When a Cl atom (bonded to Al) of intact adsorbed AlCl3 on clean (110) surface of RuAl (adsorption density 1.00 nm⁻²) is calculated with r2SCAN+rVV10 (remark: at best metastable, as a reacted form is lower), the Cl-Al bond distance is 2.16 angstrom and the z coordinate relative to the highest non-hydrogen atom of the slab without adsorbate is 2.9 angstrom.

We ran r2SCAN+rVV10 on a Cl atom (bonded to Al; accepting an H bond from O; one of 2 alike) of intact adsorbed AlMeCl2 on amorphous Al2O3 bearing 7.2 OH groups per square nanometer (adsorption density 0.90 nm⁻²) (remark: one small patch, and a learned potential made the glass; the surface is metastable, as it has a lower form) and found that its Cl-Al bond distance is 2.18 angstrom, its H···acceptor distance of the hydrogen bond accepted from O is 2.15 angstrom and its z coordinate relative to the highest non-hydrogen atom of the slab without adsorbate is 0.5 angstrom.

When a Cl atom (in AlCl; bonded to Al) of reacted AlCl (turned into AlClHO (with OH from the slab, on O and Si)) on α-cristobalite SiO2(101) with 4.9 single silanols per nm² (coverage 0.61 per nm²) is calculated with r2SCAN+rVV10 (remark: other products may be lower), the Cl-Al bond distance is 2.12 angstrom and the z coordinate relative to the highest non-hydrogen atom of the slab without adsorbate is 1.8 angstrom.

We ran r2SCAN+rVV10 on a Cl atom (in AlClHO; bonded to Al) of the adsorbed product of the step O-AlMeCl* + H2O → O-AlCl(OH)* + CH4 (earlier: AlMe2Cl monomer binds at O-H and loses Me as CH4) on amorphous InGaZnO4 bearing 6.9 OH groups per square nanometer (adsorption density 0.86 nm⁻²) (remark: one small patch, and a learned potential made the glass; the surface is metastable, as it has a lower form; the product may have lower forms) and found that its Cl-Al bond distance is 2.12 angstrom and its z coordinate relative to the highest non-hydrogen atom of the slab without adsorbate is 3.0 angstrom.

We ran r2SCAN+rVV10 on a Cl atom (bonded to Al, and to Hf of the surface) of intact adsorbed AlMe2Cl on clean m-HfO2(-111) (adsorption density 0.76 nm⁻²) and found that its Cl-Al bond distance is 2.30 angstrom, its Cl–Hf bond length to the surface is 2.68 angstrom and its z coordinate relative to the highest non-hydrogen atom of the slab without adsorbate is 1.3 angstrom.

We ran r2SCAN+rVV10 on a Cl atom (in Al2Cl5; bonded to Al; one of 2 alike) of reacted Al2Cl6 (split into Al2Cl5 (on Cu) and Cl (on Cu)) on bare Cu(111) (coverage 1.14 per nm²) (remark: other products may be lower) and found that its Cl-Al bond distance is 2.17 angstrom and its z coordinate relative to the highest non-hydrogen atom of the slab without adsorbate is 2.7 angstrom.

When a Cl atom (in AlCl2; bonded to Al) of reacted AlMeCl2 (split into AlCl2 (on Ir and O) and CH3 (on O)) on Ir(111), with a quarter layer of O in fcc hollows (2×2) (coverage 0.98 per nm²) is calculated with r2SCAN+rVV10 (remark: other products may be lower), the Cl-Al bond distance is 2.10 angstrom and the z coordinate relative to the highest non-hydrogen atom of the slab without adsorbate is 2.7 angstrom.

When a Cl atom (in CH3AlCl; bonded to Al, and to Ni of the surface) of reacted AlMe2Cl (split into CH3AlCl (on Ni and Si) and CH3 (on Si)) on bare, unpassivated NiSi(010) (space group No. 62, Pnma setting, b shortest) (adsorption density 0.89 nm⁻²) is calculated with r2SCAN+rVV10 (remark: the thin slab distorts; the surface is metastable, as it has a lower form; other products may be lower), the Cl-Al bond distance is 2.21 angstrom, the Cl–Ni bond length to the surface is 2.43 angstrom and the z coordinate relative to the highest non-hydrogen atom of the slab without adsorbate is 2.5 angstrom.

When a Cl atom (bonded to Al; accepting an H bond from O) of intact adsorbed AlMe2Cl on O-terminated TiN(111) (1 ML of O on the sites of the next N layer, with H on one third of the O atoms) (adsorption density 1.08 nm⁻²) is calculated with r2SCAN+rVV10 (remark: an idealized termination), the Cl-Al bond distance is 2.22 angstrom, the H···acceptor distance of the hydrogen bond accepted from O is 1.93 angstrom and the z coordinate relative to the highest non-hydrogen atom of the slab without adsorbate is 2.7 angstrom.

When a Cl atom (bonded to Al; one of 2 alike) of gaseous dichloro(methyl)aluminium (AlMeCl2) (isolated gas-phase molecule) is calculated with r2SCAN+rVV10, the Cl-Al bond distance is 2.09 angstrom.

We ran r2SCAN+rVV10 on a Cl atom (bonded to Al, and to Al of the surface) of intact adsorbed AlMe2Cl on clean (110) surface of NiAl (adsorption density 1.08 nm⁻²) and found that its Cl-Al bond distance is 2.36 angstrom, its Cl–Al bond length to the surface is 2.34 angstrom and its z coordinate relative to the highest non-hydrogen atom of the slab without adsorbate is 2.5 angstrom.

When a Cl atom (bonded to Al, and to Si of the surface) of intact adsorbed AlMe2Cl on bare CoSi2(111), ending in a Si-Co-Si trilayer (coverage 0.91 per nm²) is calculated with r2SCAN+rVV10 (remark: at best metastable, as a reacted form is lower), the Cl-Al bond distance is 2.44 angstrom, the Cl–Si bond length to the surface is 2.21 angstrom and the z coordinate relative to the highest non-hydrogen atom of the slab without adsorbate is 2.2 angstrom.

When a Cl atom (in AlCl2; bonded to Al) of the adsorbed product of the step AlCl3 → AlCl2* + Cl* on bare Rh(111) (coverage 1.01 per nm²) is calculated with r2SCAN+rVV10 (remark: the product may have lower forms), the Cl-Al bond distance is 2.10 angstrom and the z coordinate relative to the highest non-hydrogen atom of the slab without adsorbate is 3.7 angstrom.

When a Cl atom (bonded to Al) of gaseous chlorodiethylaluminium (AlEt2Cl) (isolated gas-phase molecule) is calculated with r2SCAN+rVV10, the Cl-Al bond distance is 2.11 angstrom.

We ran r2SCAN+rVV10 on a Cl atom (in AlCl2; bonded to Al; one of 2 alike) of the adsorbed product of the step Si-H* + AlCl3 → Si-AlCl2* + HCl on H-terminated Si(100)-(2×1) (one H per dimer atom) (adsorption density 0.85 nm⁻²) (remark: the product may have lower forms) and found that its Cl-Al bond distance is 2.09 angstrom and its z coordinate relative to the highest non-hydrogen atom of the slab without adsorbate is 3.6 angstrom.

When a Cl atom (bonded to Al; one of 3 alike) of intact adsorbed AlCl3 on amorphous Si3N4 with 4.3 NH2 and 4.3 NH per nm² (coverage 0.86 per nm²) is calculated with r2SCAN+rVV10 (remark: one small patch, and a learned potential made the glass; the surface is metastable, as it has a lower form), the Cl-Al bond distance is 2.14 angstrom and the z coordinate relative to the highest non-hydrogen atom of the slab without adsorbate is 1.3 angstrom.